crystal; symmetry; case; theory; atomic volume [A^3/atom]
BiSbSe3; Cm; -; PBE+D3(BJ); 27
LiFeN; P6₃mc, #186; -1.5% strain applied along the [0001] axis; vdW-DF-C09; 10
Al₅GaP₆; P31m, #157; -; PET-MAD-S 1.6 (machine-learned potential); 21
LiAu₂H₆; P321, #150; -; PBEsol; 9